Calculated properties

Formula	Space group	System	Functional	Volume per atom [Å3/atom]
In2Au2Sn3	I4/mmm	+0.5% uniaxial strain along [010]	DFT (PBEsol)	23.0